Simulation summary

According to HSE06, Ca$_{2}$ZnAsSb (Cmc2$_{1}$) has a formation energy of -1.00 eV/atom.
At the r2SCAN-L level, CaNiO2 (P4/mmm) (at 8 GPa) (remark: doubtful) shows a magnetic moment of 0.05 μB/atom.